Computed values

1. hydroxylated (101) surface of α-cristobalite SiO2, 4.9 OH nm⁻², all single silanols, reaction O-ZnMe* + H → O-Zn* + CH4 (ligand's removal by a hydrogen atom; following O-H* + ZnMe2 → O-ZnMe* + CH4; the grafted Zn is bonded to one O of the surface), slab model with a 1.63 nm² lateral cell: ωB97M-V//r2SCAN+rVV10 with a CCSD(T) cluster correction (remark: not checked against measurements) E_a from the adsorbed state 0.69 eV, relative energy of the transition state (zero = separated reactants) 0.69 eV, barrier for the back reaction of the adsorbed products 2.22 eV, max(E_j − E_i) over all states i and later states j of the reaction path, including the desorbed state 0.69 eV
2. β-Si3N4(0001) surface with 6.0 NH2/nm² and 6.0 NH/nm², reaction N-H* + BF3 → N-BF2* + HF (first ligand exchange), simulation box cross-sectional area: 1.50 nm2: HSE06-D3(BJ)//r2SCAN+rVV10 with a CCSD(T) cluster correction (remark: r2SCAN+rVV10 missed its lab check on barriers; a lower path may exist) activation energy E_a measured from the adsorbed state 1.81 eV, transition state energy E_TS referenced to the non-interacting reactants 0.42 eV, transition-state energy relative to the adsorbed products 0.57 eV
3. (111) surface of germanium with one H atop every top-layer Ge atom, etch step (*Ge)3GeCl + HF(g) → (*Ge)2GeClF + *GeH (HF breaking the Ge-Ge back bond), periodic surface cell, 1.25 nm² in area: ωB97M-V//r2SCAN+rVV10 (remark: r2SCAN+rVV10 missed its lab check on barriers) E_a from the adsorbed state 2.39 eV, apparent activation barrier relative to the separated reactants 2.12 eV, reverse reaction barrier 1.56 eV